Relaxed structures from a DFT study of Si on C's site at the Lomer edge dislocation in C (Fd-3m)

They can include metastable forms and reference structures, such as a clean host or a free molecule. Learned potentials proposed many of the starting structures, and made any amorphous part.

The defect in the dipole's cell (C559Si), relaxed in r2SCAN:
560
Lattice="12.608 -12.6352 -1.2587 12.6073 12.6352 1.2585 0 0 10.0687" pbc="T T T"
C 12.611 -11.27 0
C 13.982 -10.379 0
C 11.475 -10.329 0.002
C 12.909 -7.664 -0.001
C 15.445 -7.689 -0.001
C 7.975 -7.566 0
C 10.436 -7.63 0
C 11.686 -6.757 -0.001
C 14.189 -6.77 -0.001
C 16.75 -6.785 0
C 6.722 -6.733 0
C 9.223 -6.739 0
C 5.481 -4.23 -0.001
C 7.962 -4.23 -0.001
C 10.396 -4.131 -0.001
C 12.861 -4.069 0
C 15.406 -4.032 0.001
C 18.01 -3.998 0.023
C 20.649 -3.998 0.023
C 6.722 -3.433 -0.001
C 4.311 -3.304 0
C 9.133 -3.303 -0.001
C 11.554 -3.189 -0.001
C 14.055 -3.146 0
C 16.635 -3.084 0.003
C 22.024 -3.084 0.003
C 5.922 -0.848 -0.001
C 7.521 -0.848 -0.001
C 0.988 -0.47 0
C 3.497 -0.545 -0.001
C 9.946 -0.545 -0.001
C 12.455 -0.47 0
C 14.98 -0.416 0.002
C 23.678 -0.416 0.002
C 17.532 -0.265 0.011
C 21.126 -0.265 0.011
C 19.33 -3.099 0.113
C 12.471 -12.158 1.259
C 14.066 -9.484 1.258
C 11.563 -9.438 1.259
C 12.868 -8.561 1.258
C 15.412 -8.602 1.258
C 10.4 -8.499 1.258
C 6.722 -5.899 1.258
C 9.222 -5.892 1.258
C 11.685 -5.874 1.258
C 14.187 -5.862 1.258
C 16.746 -5.862 1.264
C 19.329 -5.858 1.262
C 5.469 -5.065 1.258
C 7.975 -5.065 1.258
C 10.434 -5.001 1.258
C 12.905 -4.966 1.258
C 15.441 -4.947 1.26
C 18.019 -4.924 1.268
C 6.722 -2.624 1.258
C 4.377 -2.438 1.258
C 9.066 -2.438 1.258
C 11.463 -2.296 1.258
C 13.969 -2.251 1.259
C 16.565 -2.181 1.261
C 22.094 -2.181 1.261
C 19.33 -2.102 1.294
C 5.636 -1.675 1.258
C 7.807 -1.675 1.258
C 3.316 -1.433 1.258
C 10.127 -1.433 1.258
C 12.598 -1.358 1.258
C 15.125 -1.304 1.26
C 23.533 -1.304 1.26
C 17.736 -1.175 1.261
C 20.922 -1.176 1.261
C 5.168 1.189 1.258
C 8.275 1.189 1.258
C 2.535 1.311 1.258
C 10.908 1.311 1.258
C 13.44 1.366 1.259
C 15.907 1.447 1.263
C 22.751 1.447 1.263
C 18.242 1.68 1.259
C 20.416 1.68 1.259
C 6.721 2.073 1.258
C 3.975 2.184 1.258
C 9.468 2.184 1.258
C 12.069 2.256 1.258
C 14.576 2.306 1.261
C 16.979 2.443 1.259
C 21.679 2.443 1.259
C 19.329 2.629 1.259
C 5.426 4.902 1.258
C 8.017 4.902 1.258
C 10.606 4.946 1.258
C 13.142 4.971 1.258
C 15.615 5.006 1.258
C 18.076 5.069 1.258
C 6.721 5.842 1.259
C 9.301 5.85 1.259
C 11.862 5.865 1.258
C 14.365 5.878 1.258
C 16.828 5.896 1.258
C 15.654 8.504 1.258
C 10.645 8.603 1.259
C 13.19 8.566 1.258
C 14.497 9.446 1.258
C 11.996 9.489 1.258
C 12.61 -11.27 2.516
C 13.981 -10.379 2.516
C 11.473 -10.331 2.516
C 12.909 -7.664 2.517
C 15.443 -7.691 2.518
C 7.975 -7.566 2.516
C 10.436 -7.629 2.517
C 11.686 -6.757 2.517
C 14.188 -6.771 2.517
C 16.747 -6.788 2.519
C 6.722 -6.733 2.517
C 9.223 -6.739 2.516
C 5.481 -4.23 2.517
C 7.962 -4.23 2.517
C 10.397 -4.131 2.517
C 12.862 -4.069 2.517
C 15.406 -4.033 2.517
C 18.01 -3.976 2.522
C 20.649 -3.976 2.522
C 6.722 -3.432 2.517
C 4.31 -3.304 2.517
C 9.133 -3.303 2.517
C 11.555 -3.189 2.517
C 14.058 -3.147 2.517
C 16.641 -3.088 2.518
C 22.018 -3.088 2.518
C 19.33 -2.995 2.539
C 5.922 -0.848 2.517
C 7.521 -0.848 2.517
C 0.985 -0.471 2.517
C 3.496 -0.545 2.517
C 9.947 -0.545 2.517
C 12.458 -0.471 2.517
C 14.989 -0.42 2.518
C 23.669 -0.42 2.518
C 17.594 -0.306 2.519
C 21.065 -0.306 2.519
C 5 0.311 2.517
C 8.444 0.312 2.517
C 2.394 0.427 2.517
C 11.049 0.427 2.517
C 13.581 0.478 2.517
C 16.09 0.555 2.519
C 22.568 0.555 2.519
C 18.527 0.848 2.516
C 20.132 0.848 2.516
C 6.721 2.997 2.517
C 4.041 3.088 2.517
C 9.402 3.088 2.517
C 11.985 3.151 2.517
C 14.488 3.197 2.517
C 16.915 3.308 2.517
C 21.743 3.308 2.517
C 19.329 3.436 2.517
C 5.408 3.969 2.517
C 8.034 3.969 2.517
C 10.639 4.033 2.517
C 13.183 4.075 2.517
C 15.651 4.136 2.517
C 18.088 4.234 2.517
C 20.57 4.234 2.517
C 16.829 6.743 2.517
C 9.305 6.773 2.523
C 11.864 6.773 2.517
C 14.366 6.761 2.517
C 15.617 7.634 2.517
C 8.031 7.711 2.527
C 10.61 7.688 2.518
C 13.146 7.669 2.517
C 14.587 10.339 2.517
C 12.081 10.384 2.517
C 13.453 11.277 2.517
C 12.47 -12.158 3.774
C 14.065 -9.485 3.775
C 11.563 -9.439 3.774
C 12.868 -8.561 3.774
C 15.41 -8.604 3.775
C 10.4 -8.499 3.775
C 6.722 -5.899 3.775
C 9.222 -5.892 3.775
C 11.685 -5.874 3.775
C 14.187 -5.863 3.775
C 16.748 -5.857 3.775
C 19.329 -5.851 3.775
C 5.469 -5.065 3.775
C 7.975 -5.065 3.775
C 10.434 -5.001 3.775
C 12.905 -4.966 3.775
C 15.441 -4.947 3.775
C 18.029 -4.909 3.775
C 6.722 -2.624 3.775
C 4.377 -2.437 3.775
C 9.066 -2.438 3.775
C 11.464 -2.297 3.775
C 13.973 -2.252 3.775
C 16.574 -2.183 3.775
C 22.085 -2.183 3.775
C 19.33 -2.077 3.775
C 5.636 -1.675 3.775
C 7.807 -1.675 3.775
C 3.316 -1.433 3.775
C 10.128 -1.433 3.775
C 12.6 -1.358 3.775
C 15.132 -1.305 3.775
C 23.527 -1.305 3.775
C 17.763 -1.185 3.775
C 20.896 -1.185 3.775
C 5.168 1.188 3.775
C 8.276 1.188 3.775
C 2.535 1.311 3.775
C 10.908 1.311 3.775
C 13.441 1.365 3.775
C 15.914 1.441 3.775
C 22.745 1.441 3.775
C 18.242 1.676 3.775
C 20.416 1.676 3.775
C 6.721 2.072 3.775
C 3.975 2.184 3.775
C 9.468 2.184 3.775
C 12.07 2.256 3.775
C 14.578 2.304 3.775
C 16.981 2.441 3.775
C 21.677 2.441 3.775
C 19.329 2.626 3.775
C 5.425 4.901 3.776
C 8.018 4.901 3.776
C 10.608 4.944 3.776
C 13.142 4.971 3.775
C 15.615 5.006 3.775
C 18.076 5.069 3.775
C 6.721 5.842 3.777
C 9.304 5.847 3.777
C 11.863 5.864 3.775
C 14.365 5.878 3.775
C 16.828 5.896 3.775
C 15.654 8.504 3.775
C 10.644 8.602 3.776
C 13.188 8.566 3.775
C 14.496 9.446 3.775
C 11.993 9.488 3.776
C 12.611 -11.27 5.033
C 13.982 -10.379 5.033
C 11.475 -10.329 5.031
C 12.908 -7.665 5.033
C 15.443 -7.691 5.032
C 7.975 -7.567 5.033
C 10.436 -7.63 5.033
C 11.685 -6.757 5.033
C 14.188 -6.771 5.033
C 16.747 -6.788 5.031
C 6.722 -6.733 5.034
C 9.223 -6.739 5.033
C 5.481 -4.23 5.034
C 7.962 -4.23 5.034
C 10.397 -4.131 5.034
C 12.862 -4.07 5.033
C 15.406 -4.033 5.033
C 18.01 -3.976 5.028
C 20.649 -3.976 5.028
C 6.722 -3.433 5.034
C 4.31 -3.304 5.034
C 9.133 -3.303 5.034
C 11.555 -3.189 5.034
C 14.058 -3.147 5.033
C 16.641 -3.088 5.032
C 22.018 -3.088 5.032
C 19.329 -2.996 5.011
C 5.922 -0.848 5.034
C 7.521 -0.848 5.034
C 0.985 -0.471 5.033
C 3.496 -0.545 5.034
C 9.947 -0.545 5.034
C 12.458 -0.471 5.033
C 14.989 -0.42 5.032
C 23.669 -0.42 5.032
C 17.594 -0.306 5.031
C 21.065 -0.306 5.031
C 5 0.311 5.034
C 8.444 0.311 5.034
C 2.394 0.426 5.034
C 11.049 0.427 5.034
C 13.581 0.478 5.033
C 16.09 0.555 5.031
C 22.568 0.555 5.031
C 18.527 0.848 5.034
C 20.132 0.848 5.034
C 6.721 2.996 5.034
C 4.041 3.087 5.034
C 9.402 3.087 5.034
C 11.986 3.15 5.034
C 14.488 3.197 5.033
C 16.915 3.308 5.033
C 21.743 3.308 5.033
C 19.329 3.436 5.033
C 5.408 3.968 5.034
C 8.035 3.968 5.034
C 10.641 4.032 5.034
C 13.183 4.074 5.033
C 15.651 4.136 5.033
C 18.088 4.234 5.033
C 20.57 4.234 5.033
C 16.829 6.743 5.034
C 9.303 6.778 5.034
C 11.864 6.772 5.034
C 14.366 6.761 5.034
C 15.617 7.634 5.034
C 8.022 7.727 5.034
C 10.61 7.688 5.034
C 13.146 7.669 5.034
C 14.586 10.339 5.034
C 12.078 10.383 5.034
C 13.451 11.277 5.034
C 12.472 -12.158 6.292
C 14.066 -9.484 6.292
C 11.563 -9.439 6.292
C 12.868 -8.561 6.292
C 15.412 -8.602 6.292
C 10.401 -8.499 6.292
C 6.722 -5.899 6.292
C 9.222 -5.893 6.292
C 11.685 -5.874 6.292
C 14.187 -5.862 6.292
C 16.746 -5.862 6.286
C 19.329 -5.858 6.288
C 5.469 -5.066 6.292
C 7.975 -5.066 6.292
C 10.434 -5.002 6.292
C 12.905 -4.966 6.292
C 15.441 -4.947 6.291
C 18.019 -4.924 6.282
C 6.722 -2.624 6.292
C 4.377 -2.438 6.292
C 9.066 -2.438 6.292
C 11.463 -2.296 6.292
C 13.969 -2.251 6.291
C 16.565 -2.181 6.289
C 22.094 -2.181 6.289
C 19.33 -2.102 6.256
C 5.636 -1.675 6.292
C 7.807 -1.675 6.292
C 3.316 -1.433 6.292
C 10.127 -1.433 6.292
C 12.598 -1.358 6.292
C 15.125 -1.304 6.29
C 23.533 -1.304 6.29
C 17.736 -1.176 6.289
C 20.923 -1.176 6.289
C 5.168 1.188 6.292
C 8.276 1.188 6.292
C 2.535 1.311 6.292
C 10.908 1.311 6.292
C 13.44 1.365 6.291
C 15.907 1.447 6.287
C 22.751 1.447 6.287
C 18.242 1.68 6.291
C 20.416 1.68 6.291
C 6.721 2.072 6.292
C 3.975 2.184 6.292
C 9.468 2.184 6.292
C 12.07 2.256 6.292
C 14.576 2.306 6.289
C 16.979 2.443 6.291
C 21.679 2.443 6.291
C 19.329 2.628 6.291
C 5.425 4.901 6.291
C 8.018 4.901 6.291
C 10.608 4.944 6.291
C 13.143 4.97 6.292
C 15.615 5.006 6.292
C 18.076 5.069 6.292
C 6.721 5.842 6.29
C 9.304 5.847 6.29
C 11.863 5.864 6.292
C 14.365 5.878 6.292
C 16.828 5.896 6.292
C 15.654 8.504 6.292
C 10.644 8.602 6.291
C 13.188 8.566 6.292
C 14.496 9.446 6.292
C 11.993 9.488 6.292
C 19.329 -3.099 7.437
C 16.75 -6.785 7.55
C 15.406 -4.032 7.55
C 18.01 -3.998 7.527
C 20.649 -3.998 7.527
C 16.635 -3.084 7.547
C 22.024 -3.084 7.547
C 14.98 -0.416 7.548
C 23.678 -0.416 7.548
C 17.532 -0.265 7.539
C 21.126 -0.265 7.539
C 16.081 0.565 7.539
C 22.578 0.565 7.539
C 18.514 0.854 7.549
C 20.144 0.854 7.549
C 9.305 6.773 7.544
C 8.031 7.711 7.54
C 10.61 7.688 7.549
C 12.081 10.384 7.55
C 12.612 -11.27 7.551
C 13.982 -10.379 7.551
C 11.474 -10.33 7.551
C 12.909 -7.665 7.551
C 15.445 -7.689 7.551
C 7.975 -7.566 7.551
C 10.436 -7.63 7.551
C 11.686 -6.757 7.551
C 14.189 -6.77 7.551
C 6.722 -6.733 7.551
C 9.223 -6.739 7.551
C 5.481 -4.23 7.551
C 7.962 -4.23 7.551
C 10.396 -4.132 7.551
C 12.861 -4.07 7.55
C 6.722 -3.433 7.551
C 4.311 -3.304 7.551
C 9.133 -3.303 7.551
C 11.553 -3.189 7.551
C 14.055 -3.146 7.55
C 5.922 -0.848 7.551
C 7.521 -0.848 7.551
C 0.988 -0.47 7.55
C 3.497 -0.545 7.551
C 9.946 -0.545 7.551
C 12.456 -0.47 7.55
C 5 0.311 7.551
C 8.443 0.311 7.551
C 2.395 0.426 7.551
C 11.048 0.427 7.551
C 13.579 0.478 7.55
C 6.721 2.997 7.551
C 4.041 3.088 7.551
C 9.402 3.088 7.551
C 11.985 3.151 7.551
C 14.489 3.196 7.55
C 16.915 3.309 7.55
C 21.744 3.309 7.55
C 19.329 3.436 7.55
C 5.408 3.969 7.55
C 8.034 3.969 7.55
C 10.639 4.033 7.551
C 13.183 4.074 7.551
C 15.65 4.136 7.55
C 18.088 4.234 7.55
C 20.571 4.234 7.55
C 16.829 6.743 7.551
C 11.864 6.773 7.55
C 14.366 6.761 7.551
C 15.617 7.634 7.551
C 13.146 7.669 7.551
C 14.587 10.339 7.551
C 13.453 11.277 7.55
C 12.472 -12.158 8.81
C 14.066 -9.484 8.809
C 11.563 -9.439 8.81
C 12.868 -8.561 8.81
C 15.412 -8.602 8.809
C 10.401 -8.499 8.81
C 6.722 -5.899 8.81
C 9.222 -5.893 8.809
C 11.685 -5.874 8.809
C 14.188 -5.862 8.809
C 16.751 -5.855 8.809
C 19.329 -5.855 8.809
C 5.469 -5.066 8.809
C 7.975 -5.066 8.809
C 10.434 -5.001 8.809
C 12.905 -4.966 8.809
C 15.443 -4.945 8.809
C 18.034 -4.914 8.809
C 6.722 -2.624 8.809
C 4.378 -2.438 8.809
C 9.065 -2.438 8.809
C 11.461 -2.296 8.809
C 13.959 -2.25 8.809
C 16.53 -2.167 8.809
C 22.129 -2.167 8.809
Si 19.329 -1.952 8.81
C 5.637 -1.675 8.809
C 7.806 -1.675 8.809
C 3.317 -1.433 8.81
C 10.126 -1.433 8.809
C 12.594 -1.358 8.809
C 15.112 -1.307 8.809
C 23.546 -1.307 8.809
C 17.638 -1.102 8.81
C 21.021 -1.102 8.809
C 5.168 1.189 8.809
C 8.275 1.189 8.809
C 2.535 1.311 8.809
C 10.908 1.311 8.809
C 13.44 1.365 8.809
C 15.909 1.447 8.809
C 22.75 1.447 8.809
C 18.241 1.681 8.809
C 20.417 1.681 8.809
C 6.721 2.073 8.809
C 3.975 2.184 8.809
C 9.468 2.184 8.809
C 12.069 2.256 8.81
C 14.577 2.305 8.809
C 16.979 2.444 8.809
C 21.68 2.444 8.809
C 19.329 2.629 8.809
C 5.426 4.902 8.809
C 8.017 4.902 8.809
C 10.606 4.946 8.809
C 13.142 4.971 8.809
C 15.615 5.006 8.809
C 18.076 5.069 8.809
C 6.721 5.842 8.808
C 9.301 5.85 8.808
C 11.862 5.865 8.809
C 14.365 5.878 8.809
C 16.828 5.896 8.809
C 15.654 8.504 8.809
C 10.645 8.603 8.808
C 13.19 8.566 8.809
C 14.497 9.446 8.809
C 11.996 9.489 8.809
C 5 0.312 10.068
C 8.443 0.312 10.068
C 2.395 0.427 10.068
C 11.048 0.427 10.068
C 13.579 0.478 10.069
C 16.081 0.565 10.08
C 22.578 0.565 10.079
C 18.514 0.854 10.069
C 20.144 0.854 10.069
C 6.721 2.997 10.068
C 4.041 3.089 10.068
C 9.402 3.088 10.068
C 11.985 3.151 10.068
C 14.489 3.197 10.069
C 16.915 3.309 10.069
C 21.744 3.309 10.069
C 19.329 3.436 10.069
C 5.409 3.969 10.068
C 8.034 3.969 10.068
C 10.639 4.034 10.068
C 13.183 4.074 10.068
C 15.65 4.136 10.068
C 18.088 4.234 10.068
C 20.571 4.234 10.068
C 16.829 6.743 10.068
C 9.3 6.78 10.068
C 11.862 6.773 10.068
C 14.366 6.761 10.068
C 15.617 7.634 10.068
C 8.017 7.721 10.068
C 10.608 7.69 10.068
C 13.145 7.669 10.068
C 14.59 10.339 10.068
C 12.091 10.386 10.068
C 13.456 11.277 10.068
